First-principles data

harmonic transition-state theory on rev-vdW-DF2 run on CH₃OH* → CH₃* + OH* on CO-precovered Mo(110) (12.5 CO/nm²), 1.12 nm² cell (remark: this method missed its lab check on clean surfaces' barriers) finished: 200 °C forward rate constant, log10(k/s⁻¹) = 0.6, 300 °C forward rate constant, log10(k/s⁻¹) = 2.8, 400 °C forward rate constant, log10(k/s⁻¹) = 4.3, 300 °C reverse rate constant per site at unit coverages, log10(k/s⁻¹) = -4.0, log10 γ (reaction probability per gas-phase collision with the surface, no blocking by the layer, 300 °C) = -10.8
HSE06 run on wurtzite GaN (P6₃mc, #186), Co(Ga), charge +1, spin 5/2, about C3v symmetry, nucleus: N with 1 Co at 1.91 Å and 3 Ga at 1.98 to 1.99 Å, 1.91 Å from the atom with the most spin, mean of 3 alike finished: integrated p spin density inside the atomic PAW sphere = 0.248 electrons
ωB97X-D3(BJ) run on gas-phase conversion of ScBr₃ to Sc(CH₃S)Br₂ via protonolysis by CH₃SH with release of HBr finished: entropy change of the reaction at 298 K and 1 bar = -6.9 J/(mol K), zero-point energy difference (products minus reactants) = -5.8 kJ mol⁻¹
HISS run on tetragonal SrTiO₃ (I4/mcm, #140), Ag(Ti), net spin 2 μB at charge -1 and 1 μB at charge -2 (remark: depends on the cell's size; may include a distortion of the host itself; from an extrapolated curve; such barriers missed their lab check, and real ones can be far lower) finished: electron capture barrier Eb (classical, CCD, initial charge state q = -1) = 0.29 eV
r2SCAN ΔSCF on r2SCAN+rVV10 geometries run on bare W(110) slab, N atom (bonded to 2 C and Sn; one of 2 alike) of intact adsorbed Sn(NMe2)4, coverage 0.88 per nm² (remark: its lab check passed, but had no case like this; at best metastable, as a reacted form is lower) finished: BE(N 1s) relative to the Fermi edge with single-line experimental calibration = 397.55 eV
transition-state theory on r2SCAN+rVV10 run on α-cristobalite SiO₂(101) with an F coverage of 4.9 nm⁻², etch step (*O)SiF3 + Cl(g) → *O• + SiClF3(g) (Cl• breaking the last Si-O back bond, from the Si side; once the site has reacted with 2 HF), 1.63 nm² cell (remark: this method missed its lab check on barriers; semilocal DFT tends to lower or remove radicals' barriers; the products lie above the transition state) finished: common logarithm of the elementary-step rate constant in s⁻¹ at 25 °C, referenced to the adsorbed state = -11.5, common logarithm of the elementary-step rate constant in s⁻¹ at 250 °C, referenced to the adsorbed state = -1.0, common logarithm of the elementary-step rate constant in s⁻¹ at 600 °C, referenced to the adsorbed state = 4.5
transition-state theory with Eckart tunneling on ωB97M-V//ωB97X-D3(BJ) run on the gas-phase protolysis TaI5 + PH3 → Ta(PH2)I4 + HI (remark: this method missed its lab check on rates) finished: decadic logarithm of the fraction of reactive collisions in the infinite-pressure limit at 100 °C = -14.5, decadic logarithm of the fraction of reactive collisions in the infinite-pressure limit at 200 °C = -12.3, decadic logarithm of the fraction of reactive collisions in the infinite-pressure limit at 300 °C = -10.9, decadic logarithm of the fraction of reactive collisions in the infinite-pressure limit at 400 °C = -9.8
B2GP-PLYP-D3(BJ)//ωB97X-D3(BJ) run on gas-phase dissociation Co(acac)(CO) → Co(acac) + CO, acac: acetylacetonato (remark: not checked against measurements; spin-contaminated; an electronic state is unsure) finished: bond dissociation energy (BDE) at 0 K = 2.67 eV
PBEsol run on Ni (Fm3̄m, #225), in shear on (001) along [110], other stresses relaxed finished: minimum eigenvalue of the acoustic tensor at 14% shear strain = 0.4 GPa
ωB97X-D3(BJ) run on product complex for the gas-phase ligand-exchange reaction SnCl₂ + SiH₂I₂ → SnClI + SiH₂ClI, singlet finished: interatomic distance R(Sn-Cl) for the bond cleaved during the reaction = 3.72 angstrom, MBO(Sn–Cl) for the bond broken during the reaction = 0.03, interatomic distance R(Si-I) for the bond cleaved during the reaction = 3.94 angstrom, MBO(Si–I) for the bond broken during the reaction = 0.03, Sn–I separation for the bond created by the reaction = 2.71 angstrom, Mayer bond order of the Sn–I bond formed in the reaction = 1.00
r2SCAN on HSE06 geometries run on α-Al2O3 (R-3c), Cl on O's site next to Zr on Al's site, charge +1, spin 1/2, about C1 symmetry, nucleus: Zr with 5 O at 2.01 to 2.27 Å and 1 Cl at 2.39 Å, part of the defect and with the most spin (remark: hardly checked against measurements for such a metal; the orbital term is left out, and may be large; the isotropic part lacks core polarization; in a test radical the isotropic part was over 25% off the all-electron value) finished: axial hyperfine parameter b of ⁹¹Zr (defined by A∥ = a + 2b) = 22.2 MHz
ωB97M-V/SMD//B3LYP-D4 run on aqueous oxidation of the Si-Si bond of SiH3-SiH3 (a cluster model of silicon) by H2O2 with HCl, 3 further explicit waters, etchant at 1 mol/L, its parts already together, multistep oxidation (remark: this method missed its lab check; the vibrations don't confirm a saddle) finished: ΔG_TS1 relative to the sum of the isolated reactants (Si–O bond making, T = 25 °C) = 134.4 kJ mol⁻¹
r2SCAN run on glassy In₂O₃, In atom (bonded to 5 O; 3.52 Å from the defect) at an O vacancy holding one H (charge +1; as H on metal; the missing O was bonded to 4 In; nearest metals In at 2.3 Å, In at 2.4 Å, In at 2.5 Å, In at 2.6 Å and In at 3.5 Å) (remark: not checked against measurements; a learned potential made the glass; without the cell's charged background, about 0.2 eV higher per unit of positive charge; with the core hole its sign may differ) finished: initial-state In 1s core-level binding energy shift relative to the In average in the defect-free film = 0.23 eV, initial-state contribution to the In 1s binding energy shift, referenced to the same atom with no defect present = 0.04 eV
HSE06 on r2SCAN geometries run on amorphous In-Zn oxide (In:Zn = 5:1), In atom (bonded to 5 O; 3.01 Å from the defect) at interstitial H (charge +1; as a hydroxyl; nearest metals Zn at 2.5 Å, In at 2.6 Å, In at 2.6 Å, In at 3.0 Å and Zn at 3.2 Å) (remark: such values missed their lab check, which had only other elements; a learned potential made the glass) finished: ¹¹⁵In C_Q = -84 MHz
r2SCAN run on amorphous In-Zn oxide (In:Zn = 1:1), In atom (bonded to 5 O; 3.93 Å from the defect) at an O vacancy with one H 2.0 Å away (charge -1; as H on metal; the missing O was bonded to 1 In and 3 Zn; the metals nearest to the vacant site are In at 1.6 Å, Zn at 1.9 Å, Zn at 2.1 Å, Zn at 2.6 Å and Zn at 3.3 Å) (remark: not checked against measurements; a learned potential made the glass; it may ionize in a larger cell; metals trap two of the electrons, and in HSE06 such forms are almost never as stable as charge +1; without the cell's charged background, about 0.2 eV higher per unit of positive charge; with the core hole its sign may differ) finished: initial-state In 1s core-level binding energy shift relative to the In average in the defect-free film = 0.57 eV, initial-state contribution to the In 1s binding energy shift, referenced to the same atom with no defect present = 0.10 eV
harmonic transition-state theory on rev-vdW-DF2 run on the reaction SiH2Cl2* → SiHCl2* + H* on Si-terminated tetragonal WSi2(112) precovered with 4.8 CH3 per nm², 1.24 nm² cell (remark: this method missed its lab check on clean surfaces' barriers; the surface itself rearranges; the saddle is mainly another motion than the bond's breaking) finished: 200 °C forward rate constant, log10(k/s⁻¹) = 1.4, 300 °C forward rate constant, log10(k/s⁻¹) = 3.1, 400 °C forward rate constant, log10(k/s⁻¹) = 4.3, log10 γ (reaction probability per gas-phase collision with the surface, no blocking by the layer, 300 °C) = -10.8
PBEsol + harmonic transition-state theory on rescaled r2SCAN geometries and vibrations run on RhSi (Pnma, #62), S hopping between interstitial positions, on the way S takes a site of Si and pushes that atom out, in the fastest direction, along [010] (remark: not checked against measurements; most of the impurity would be trapped at vacancies, so a measured diffusivity would be lower) finished: log10 diffusivity (m²/s, T = 100 °C) = -21.0, log10 diffusivity (m²/s, T = 400 °C) = -14.2, log10 diffusivity (m²/s, T = 800 °C) = -11.1, activation energy for diffusion from the Arrhenius slope at 400 °C = 1.12 eV, base-10 logarithm of the Arrhenius prefactor for diffusion in m²/s at 400 °C = -5.8
optB88-vdW//rev-vdW-DF2 run on Ir(EtCp)(cod) adsorbed on Ir(111) precovered with 5.6 CO per nm², 1.61 nm² cell, cod: 1,5-cyclooctadiene (remark: the same calculation in rev-vdW-DF2 missed its lab check on clean surfaces) finished: Ead (negative = bound) = -1.66 eV, change in E_ads with respect to the pristine surface (positive = less strongly bound) = -0.20 eV
HSE06 run on vacant N site near the boundary between non-crystalline Al₂O₃ and non-crystalline Si₃N₄, 1.2 Å into the amorphous Si3N4 from interface 2, at a site bonded to 3 Si, Fermi level at the VBM of amorphous Si3N4, against N2 molecules (remark: one site in one model; not checked against measurements) finished: E^f (q = -1) = 6.94 eV
transition-state theory with Eckart tunneling on PBE0-D3(BJ)//ωB97X-D3(BJ) run on gas-phase conversion of Sn(CH₃)₃F to Sn(CH₃)₂F₂ via protonolysis by HF with release of CH₄ (remark: the same calculation in ωB97M-V missed its lab check on rates) finished: log10 rate constant (cm3 molecule-1 s-1, 100 °C, high-P limit) = -22.4, log10 rate constant (cm3 molecule-1 s-1, 200 °C, high-P limit) = -20.5, log10 rate constant (cm3 molecule-1 s-1, 300 °C, high-P limit) = -19.2, log10 rate constant (cm3 molecule-1 s-1, 400 °C, high-P limit) = -18.2
RPBE//rev-vdW-DF2 run on atomic Cl adsorbed on Si-terminated CoSi2(111) precovered with 0.7 iPr-dad per nm², 1.49 nm² cell, iPr-dad: 1,4-diisopropyl-1,4-diazabutadiene (remark: the same calculation in rev-vdW-DF2 missed its lab check on clean surfaces; the clean surface's cell may differ in width) finished: change in E_ads with respect to the pristine surface (positive = less strongly bound) = -0.12 eV
r2SCAN+rVV10 on rescaled r2SCAN geometries run on Ta (Im3̄m, #229), S trapped at a vacancy, S next to 5 Ta (remark: not checked against measurements) finished: interstitial S–vacancy binding energy without zero-point correction (positive = attractive) = 2.67 eV, Eb(S–vacancy) for interstitial S (positive = bound, incl. r²SCAN ZPE) = 2.71 eV
r2SCAN+rVV10 run on 3-atom Nb cluster on TiN(111) capped by 1 ML NH occupying the N sites of the following layer, lowest flat-lying form (remark: an idealized termination) finished: smallest Nb-Nb separation within the cluster = 2.79 angstrom, nearest-neighbor distance to a surface N atom = 2.06 angstrom, Q_Bader of the cluster = 2.81 e, net spin magnetization of the cluster by Hirshfeld partitioning = 0.0 μB, cluster–support adhesion energy, E_adh (gas-phase cluster fixed in the adsorbed geometry as reference, positive for binding) = 9.18 eV
RPBE run on unsaturated bond on a Si atom bonded to three other Si atoms, close to the interface of HfSiO₄ on Si(001), 0.5 Å into the Si from interface 2, the lower (001) face of Si against HfSiO4, total charge 0, reaction: Si• + HCl → Si-Cl + H (remark: one path at one site in one model; a route with other bond changes is lower; the released atom ends up bonded, not free; not checked against measurements) finished: Ea,fwd = 0.42 eV, barrier height for the reverse reaction = 1.58 eV